First-principles data

Na2AgBr3 (I4/mmm); GGA-PBEsol; frequency of the highest optical mode at Γ in the computed cell 169.4 cm⁻¹
SrBiSbSnO6 (R3); GGA-PBEsol; frequency of the highest optical mode at Γ in the computed cell 578.8 cm⁻¹
MgCuAgSiSe4 (I-4); HSE06 hybrid DFT; frequency of the highest optical mode at Γ in the computed cell 418.1 cm⁻¹; mixing enthalpy with respect to I-42m MgCu2SiSe4 and I-42m MgAg2SiSe4 4.506 meV/atom
CsK3GaI5 (P1); r2SCAN meta-GGA; frequency of the highest optical mode at Γ in the computed cell 117.2 cm⁻¹; mixing enthalpy with respect to I4 K4GaI5 and I4 Cs4GaI5 11.88 meV/atom